First-principles data

Within optB88-vdW, Li5O5Ta (space group C2/m) is found to have a cell volume per atom of 10.0 Å^3/atom.
Cd2IP (space group R3m) (-0.5% biaxial strain parallel to (0001)) was studied in PBE+D3(BJ), where its cell volume per atom equals 30.9 Å^3/atom.
vacancy-ordered double perovskite rubidium hexabromostannate (-1.5% biaxial strain parallel to (001)) was studied in DFT (PBEsol), where its cell volume per atom equals 32.8 Å^3/atom.
La2Al3In (space group Pmm2) was studied in PET-OMat-S (machine-learned potential), where its cell volume per atom equals 25.3 Å^3/atom.
Within PET-OMat-S (machine-learned potential), CuLi2NaSe4Ti (space group P-42m) is found to have a cell volume per atom of 25.1 Å^3/atom.
Within DFT-LDA, Ge2O6Sn (space group C2) (+2% biaxial strain parallel to (010)) (remark: doubtful: it relaxed to a cell whose proportions differ from the given one's by over 8%) is found to have a cell volume per atom of 13.5 Å^3/atom.
Within r²SCAN+rVV10, HfSSe (space group C2/m) is found to have a cell volume per atom of 23.9 Å^3/atom.
Within PET-MAD-S 1.6 (machine-learned potential), AsFMg2 (space group R3m) is found to have a cell volume per atom of 18.4 Å^3/atom.